Compound & Case & Functional & Remark & Result \\
\hline
orthorhombic HfO2(100) on amorphous Al2O3 & O atom (bonded to 2 Al at 1.67 to 1.68 Å with an angle of 159°; 2.4 Å into the amorphous Al2O3 from the interface) in a stack & HSE06 hybrid DFT & one small model of the interface & q_O (IAO, ground state) -0.95 e \\
interfacial Al in the Mo(110)/SiO2(0001) coincidence interface (crystalline SiO2, α-quartz structure, O-terminated) & interfacial solute density of one atom per 1.19 nm², 17:6 surface cells in coincidence at 4.7°, SiO2 side strained by -0.9% and -4.3% & r2SCAN meta-GGA & not checked against measurements; an idealized interface, with no sites tried inside the SiO2; the partner has distorted & lowest segregation energy, referenced to a substitutional site in bulk Mo (negative values favour segregation) -0.70 eV \\